Simulation summary

formula; system; theory; remark; result
gaseous GaCl(AsH3)⁺; doublet, cation of: (arsine)chlorogallium; ωB97X-D3(BJ); -; "zero-point energy correction 0.711 eV; ω_min (harmonic) 53 1/cm; largest harmonic wavenumber 2394 1/cm"
gaseous CuCl(OH)⁺; triplet, cation of: chloro(hydroxo)copper; ωB97X-D3(BJ); a ground state's spin is unsure; zero-point energy correction 0.321 eV
gaseous B(vinyl); name: vinylboron; ωB97X-D3(BJ); -; "zero-point energy correction 1.159 eV; ω_min (harmonic) 236 1/cm; largest harmonic wavenumber 3226 1/cm"
gaseous SOF2⁻; doublet, anion of: thionyl fluoride; ωB97X-D3(BJ); -; zero-point energy correction 0.179 eV
gaseous Cd(OH); name: hydroxocadmium; ωB97X-D3(BJ); -; zero-point energy correction 0.315 eV
gaseous C2F5Cl⁻; doublet, much stretched, anion of: chloropentafluoroethane; ωB97X-D3(BJ); -; "zero-point energy correction 0.666 eV; ω_min (harmonic) 51 1/cm; largest harmonic wavenumber 1356 1/cm"
gaseous SiH3(OEt)⁺; doublet, cation of: ethoxysilane; ωB97X-D3(BJ); -; zero-point energy correction 2.551 eV
gaseous W(OH)2; name: dihydroxotungsten; ωB97X-D3(BJ); a ground state's spin is unsure; "zero-point energy correction 0.720 eV; ω_min (harmonic) 74 1/cm; largest harmonic wavenumber 4011 1/cm"
gaseous OsI4⁻; quartet, anion of: osmium tetraiodide; ωB97X-D3(BJ); -; "zero-point energy correction 0.064 eV; ω_min (harmonic) 12 1/cm; largest harmonic wavenumber 212 1/cm"
gaseous HfCpBr2⁻; singlet, anion of: dibromo(cyclopentadienyl)hafnium; ωB97X-D3(BJ); a ground state's spin is unsure; zero-point energy correction 2.283 eV
gaseous TiF4(PMe3)⁺; doublet, in loosely held pieces, cation of: tetrafluoro(trimethylphosphine)titanium; ωB97X-D3(BJ); -; zero-point energy correction 3.389 eV
gaseous WF6⁺; doublet, cation of: tungsten hexafluoride; ωB97X-D3(BJ); -; "zero-point energy correction 0.375 eV; ω_min (harmonic) 86 1/cm; largest harmonic wavenumber 845 1/cm"